Simulation summary

InGaZnO<sub>4</sub> quenched into the amorphous state at 3 K ps⁻¹, Zn atom (bonded to 4 O at 1.89 to 2.09 Å), no defects, quench #2
functional: HSE06 on r²SCAN geometries
remark: such values missed their lab check; a learned potential made the glass
QCC C_Q for Zn-67: 21.9 MHz